Computed values

Task: estimate the r2SCAN meta-GGA result for cleavage along the (111) plane of GaP (gallium phosphide) (F-43m) (complementary Ga- and P-terminated surfaces, initial interplanar distance 2.36 Å at the cleavage plane) (remark: not checked against measurements).
Answer: theoretical cohesive strength for rigid-block separation 20.8 GPa and critical opening δc at peak cohesive stress 0.6 angstrom

Q: What does r²SCAN+rVV10 on r²SCAN geometries give for cleavage along the (100) plane of AlP (aluminum phosphide) (F-43m) (complementary Al- and P-terminated surfaces, initial interplanar distance 1.37 Å at the cleavage plane) (remark: not checked against measurements)?
A: The ideal cleavage strength (rigid separation, estimated at the opening where the r2SCAN stress peaks) is 35.3 GPa.